Calculated properties

copper (Cu) [Fm-3m], atomic oxygen adsorbed on the (111) surface, O in a mid-terrace hcp site on unreconstructed vicinal (332), coordinated to 3 terrace Cu, close-packed B-type steps (triangular microfacet), terrace width 11.7 Å, one O per 7.6 Å of step by r2SCAN+rVV10 on rescaled PBEsol geometries (remark: not checked against measurements) => ΔE vs. lowest-energy terrace site 0.10 eV
platinum (Pt) [Fm-3m], atomic hydrogen adsorbed on the (111) surface, stepped (557) face without reconstruction, close-packed A ledges with square microfacets, 13.6 Å terrace width, one H adatom per 8.3 Å of ledge, occupying an fcc hollow midway between ledges and binding 3 terrace Pt atoms by DFT-PBEsol (remark: not checked against measurements) => ΔE vs. lowest-energy terrace site 0.00 eV
elemental ruthenium (Ru) [P6_3/mmc], atomic carbon adsorbed on the (0001) surface, dense-packed B step with triangular microfacets, non-reconstructed (01-19) vicinal with an A-B-A-B step sequence and 10.5 Å mean step spacing, step-site C* bound to 1 Ru_edge, 1 Ru_terrace and 2 Ru_foot, one every 8.1 Å of step by RPBE on rescaled PBEsol geometries (remark: not checked against measurements) => ΔE vs. lowest-energy terrace site 0.27 eV
nickel (Ni) [Fm-3m], atomic sulfur adsorbed on the (111) surface, unreconstructed, with the A step (close-packed, with a square microfacet), on the vicinal (557) surface with terraces 12.0 Å wide, one S per 7.3 Å of step, with S at the step, bonded to 2 Ni of the step's foot, 2 Ni of the step's edge and 1 Ni of the terrace by RPBE on rescaled PBEsol geometries (remark: not checked against measurements) => ΔE vs. lowest-energy terrace site -0.36 eV
molybdenum (Mo) [Im-3m], atomic hydrogen adsorbed on the (110) surface, step-site H bonded to 2 edge plus 1 terrace Mo neighbors, non-reconstructed (5 4 -1) slab, steps ∥ [1-11], 11.5 Å terraces, 8.1 Å of step per adsorbate by RPBE on rescaled PBEsol geometries (remark: not checked against measurements) => ΔE vs. lowest-energy terrace site 0.04 eV
metallic silver (Ag) [Fm-3m], atomic sulfur adsorbed on the (111) surface, unreconstructed vicinal (557) surface with A-type steps (close-packed, square microfacet), terrace width 14.1 Å, one S per 8.6 Å of step length, S in the hcp hollow site at the terrace center, bound to 3 terrace Ag atoms by DFT-PBEsol (remark: not checked against measurements; sensitive to the k-mesh) => ΔE vs. lowest-energy terrace site 0.15 eV